Simulation summary

SCAN0 predicts that NiAg2Mn2O6 (space group R3) has a net magnetization of 0.18 Bohr magnetons per atom.